Simulation summary

Q: What does r²SCAN+rVV10 with HSE06 band edges give for monoclinic ScAl$_3$N$_4$ (010) [wurtzite (11-20)]/rhombohedral MoS$_2$ (0001)?
A: The band offset VBM(ScAl$_3$N$_4$) − VBM(MoS$_2$) is -0.600 eV and the band offset CBM(ScAl$_3$N$_4$) − CBM(MoS$_2$) is 3.03 eV.

Q: What does r²SCAN+rVV10 with HSE06 band edges give for cubic AgBr (110)/orthorhombic Zn$_2$SnO$_4$ (001) [spinel (100)]?
A: The band offset VBM(AgBr) − VBM(Zn$_2$SnO$_4$) is 1.41 eV and the band offset CBM(AgBr) − CBM(Zn$_2$SnO$_4$) is 0.538 eV.

Task: estimate the r²SCAN+rVV10 with HSE06 band edges result for cubic CdS (110)/cubic BAs (110).
Answer: band offset VBM(CdS) − VBM(BAs) -1.74 eV and band offset CBM(CdS) − CBM(BAs) -1.38 eV

Task: estimate the r²SCAN+rVV10 with HSE06 band edges result for zinc-blende ZnTe (110)/rhombohedral NaTmS$_2$ (10$\bar{1}$4) (remark: 4f levels left out).
Answer: band offset VBM(ZnTe) − VBM(NaTmS$_2$) 1.02 eV and band offset CBM(ZnTe) − CBM(NaTmS$_2$) -0.108 eV

Task: estimate the r²SCAN+rVV10 with HSE06 band edges result for fluorite ThO$_2$ (110)/orthorhombic Ge$_2$ON$_2$ (110).
Answer: band offset VBM(ThO$_2$) − VBM(Ge$_2$ON$_2$) -0.209 eV and band offset CBM(ThO$_2$) − CBM(Ge$_2$ON$_2$) 1.36 eV

Q: What does r²SCAN+rVV10 with HSE06 band edges give for cubic BaS (100)/SiO$_2$ (001) [P4$_1$2$_1$2]?
A: The band offset VBM(BaS) − VBM(SiO$_2$) is 3.23 eV and the band offset CBM(BaS) − CBM(SiO$_2$) is -1.26 eV.

Q: What does r²SCAN+rVV10 with HSE06 band edges give for F-43m BN(110) on Pm-3m LaAlO3(110), fit 3?
A: The band offset VBM(BN) − VBM(LaAlO$_3$) is 1.34 eV and the band offset CBM(BN) − CBM(LaAlO$_3$) is 2.26 eV.

Q: What does r²SCAN+rVV10 with HSE06 band edges give for Fm-3m PbS(100) on P-62m NaO(10-10)?
A: The band offset VBM(PbS) − VBM(NaO) is 1.71 eV and the band offset CBM(PbS) − CBM(NaO) is -1.83 eV.